compound	symmetry	case	method	remark	result
orthorhombic O9V4	Pnma	ε_[010] = +0.5%, uniaxial	r2SCAN	-	spin polarisation in the vicinity of the Fermi level 92.89 %; largest local spin magnetic moment μ_spin 0.992 Bohr magnetons; ΔE vs. the undeformed cell 0.247 meV atom⁻¹; uniaxial stress (+ tensile, − compressive) 1.423 GPa
hexagonal Br3RbTi	P6_3/mmc	-2.4% equibiaxial strain in (11-20)	OFR2	doubtful	spin polarisation in the vicinity of the Fermi level 76.28 %
tetragonal Mn3TaZr2	P4/mmm	+1.6% axial strain along [001] at fixed cross-section	r2SCAN	doubtful	spin polarisation in the vicinity of the Fermi level -35.71 %
Cs2NaTiCl6	Fm-3m	-	optB88-vdW	-	spin polarisation in the vicinity of the Fermi level 100 %; largest local spin magnetic moment μ_spin 0.900 Bohr magnetons
trigonal Cl6CoNi	P-31m	ε_[0001] = +2%, uniaxial	r2SCAN+rVV10	-	spin polarisation in the vicinity of the Fermi level 98.81 %; largest local spin magnetic moment μ_spin 1.038 Bohr magnetons
tetragonal Fe2O3Pr2Se2	I4/mmm	+1.5% equibiaxial strain in (001)	PBEsol	-	spin polarisation in the vicinity of the Fermi level 69.60 %; largest local spin magnetic moment μ_spin 2.929 Bohr magnetons; ΔE vs. the undeformed cell 2.761 meV atom⁻¹; mean in-plane stress (negative in compression) 2.261 GPa
rhombohedral CrN4V3	R-3m	-	LDA	-	spin polarisation in the vicinity of the Fermi level 7.20 %
orthorhombic CuO6PbPt2	Cmmm	at the lattice parameters of PbPdPt2O6	PBEsol	-	spin polarisation in the vicinity of the Fermi level -29.63 %; largest local spin magnetic moment μ_spin 0.250 Bohr magnetons
cubic FeZn6	Fm-3m	FM state	r2SCAN	doubtful	spin polarisation in the vicinity of the Fermi level -2.10 %
monoclinic FeHOSe	Pm	-	r2SCAN	doubtful	spin polarisation in the vicinity of the Fermi level 13.39 %
rhombohedral As2CrSe6	R3	-	rev-vdW-DF2	doubtful: the average over energy may be far from the value at the Fermi level itself, and can even change the other way	spin polarisation in the vicinity of the Fermi level 70.91 %
hexagonal Fe3GeSn2	P6/mmm	magnetic ordering: UUD	mTASK	-	spin polarisation in the vicinity of the Fermi level 4.52 %; largest local spin magnetic moment μ_spin 2.697 Bohr magnetons
hexagonal C2MnW	P6_3/mmc	at the lattice parameters of MnWN2	WC	doubtful	spin polarisation in the vicinity of the Fermi level 16.58 %
CoPtO4	I41md	spins ferromagnetic	r2SCAN	-	spin polarisation in the vicinity of the Fermi level -12.64 %; largest local spin magnetic moment μ_spin 1.583 Bohr magnetons
rhombohedral Cl2F6Os	R-3	-	OFR2	-	spin polarisation in the vicinity of the Fermi level 99.15 %; largest local spin magnetic moment μ_spin 1.577 Bohr magnetons
tetragonal La2MnNi3Si4	P-4m2	at the lattice parameters of La2Ni3MnGe4	PBEsol	doubtful	spin polarisation in the vicinity of the Fermi level 22.42 %
trigonal Gd2InPd6	P-3m1	ε_[0001] = +0.75%, uniaxial	r2SCAN	-	spin polarisation in the vicinity of the Fermi level 5.36 %; largest local spin magnetic moment μ_spin 7.091 Bohr magnetons; ΔE vs. the undeformed cell 0.261 meV atom⁻¹; uniaxial stress (+ tensile, − compressive) 0.533 GPa
trigonal Co2Ga2Se5	P-3m1	at the lattice parameters of Mn2Ga2Se5	rVV10	doubtful	spin polarisation in the vicinity of the Fermi level 55.39 %; magnetocrystalline anisotropy per atom (positive favours an easy axis over an easy plane) -0.005 meV atom⁻¹
trigonal Cl6CuNiRb2	P-3m1	-1% equibiaxial strain in (0001)	r2SCAN	doubtful	spin polarisation in the vicinity of the Fermi level -99.99 %
triclinic CoMnNi8Pd2	P-1	+1.6% equibiaxial strain in (001)	HSE06	-	spin polarisation in the vicinity of the Fermi level -15.64 %; largest local spin magnetic moment μ_spin 4.045 Bohr magnetons
Cs2KVBr6	Fm-3m	spins ferromagnetic	mTASK	-	spin polarisation in the vicinity of the Fermi level 99.99 %; largest local spin magnetic moment μ_spin 2.215 Bohr magnetons
tetragonal Ba2PbRuS6	P4/mmm	at a pressure of 4 GPa	mBEEF	doubtful	spin polarisation in the vicinity of the Fermi level -56.24 %
Ti2FeIr2CuGa2	P-4m2	P-4m2 order with 100% unlike pairs	LDA	doubtful	spin polarisation in the vicinity of the Fermi level 10.78 %; largest local spin magnetic moment μ_spin 0.249 Bohr magnetons
V2AlO6	C2/m	-	r2SCAN	-	spin polarisation in the vicinity of the Fermi level 99.56 %; largest local spin magnetic moment μ_spin 0.536 Bohr magnetons